Computed values

r2SCAN run on a-InGaZnO (In:Ga:Zn = 5:1:6), O atom (bonded to 1 In, 1 Ga and 1 Zn; 2.95 Å from the defect) at an O vacancy (charge 0; the missing O was bonded to 2 In and 2 Zn; nearest metals In at 1.8 Å, In at 1.9 Å, Zn at 2.0 Å, Zn at 2.6 Å and Ga at 3.7 Å) (remark: such values missed their lab check; a learned potential made the glass) finished: oxygen-17 quadrupolar coupling C_Q = 4.56 MHz, EFG asymmetry parameter η = 0.26